Q: What does DFT-LDA give for SnGe₂CSi₈ in C2?
A: The DOS near EF (about ±0.4 eV) is 0.100 states/eV per atom and the mixing energy relative to SnGeSi₄ and GeCSi₄ in the C2221 structure is 88.03 meV per atom.

Q: What does DFT (PBEsol) give for Al_Co (next to 3 Co, 4 Ge, 3 Ru and 1 Si) in Ru₂Co₅Ge₂Si₂ in P3m1 (Al doping level: 6.67%)?
A: The DOS near EF (about ±0.4 eV) is 0.931 states/eV per atom, the degree of spin polarisation around EF is -23.03 %, the net spin magnetic moment per cell is 7.882 μB and the largest single-site spin moment (m_max) is 1.317 μB.